[r2SCAN meta-GGA] N-segregated Cu(111)/wz-AlN(0001) coincidence interface, Al-terminated, most stable interstitial site, one solute atom per 0.72 nm², matched at 13:9 surface cells, rotated by 13.9°, AlN strained by -2.2% and -2.2% (remark: not checked against measurements; an idealized interface, with no sites tried inside the AlN): E_seg vs. interstitial solute in bulk Cu (E_seg < 0: segregation favored) = -1.82 eV